monoclinic Fe₇Ca₂O₁₁ (C2/m) by HSE -> calculated band gap 0.00 eV
tetragonal IrYSi₃ (I4mm), (101) face by r²SCAN -> surface energy 1.38 J/m²
monoclinic Bi₂Rh (P2₁/c) by r2SCAN+rVV10 -> shear modulus 46 GPa, Young's modulus 119 GPa
tetragonal Zn₁₁Th (I4₁/amd) by r²SCAN -> net moment 0.00 μB per atom